DFT results

Crystal & Symmetry & Method & Energy of formation [eV per atom] \\
\hline
TlSr$_2$SbO$_6$ & P2$_1$/c & r²SCAN & -2.13 \\
Hf-Nb-Rh compound Hf$_2$NbRh & P4/mmm & r²SCAN & -0.46 \\
Nb$_4$GaC$_2$Sb & P$\bar{6}$m2 & r²SCAN & -0.52 \\
yttrium copper germanide Y$_3$Cu$_4$Ge$_4$ & Immm & r²SCAN & -0.66 \\
V6SnAs & Pm-3 & r²SCAN & -0.30 \\
Ba-Au-Ga-Sn compound BaAu$_2$GaSn & P4/nmm & r²SCAN & -0.63 \\
TiPd2Zn & Fm-3m & r²SCAN & -0.60 \\
La$_4$Se$_3$S & Pm$\bar{3}$m & r2SCAN+rVV10 & -2.31 \\
ZrRuRhSn & F-43m & r²SCAN & -0.69 \\
Zr4Nb2C3Sb3 & C2/c & r²SCAN & -0.77 \\
Sc4FeAl3 & P4/mmm & r²SCAN & -0.36 \\
radium gadolinium molybdenum oxide Ra$_2$GdMoO$_6$ & I4/mmm & r2SCAN+U & -2.98 \\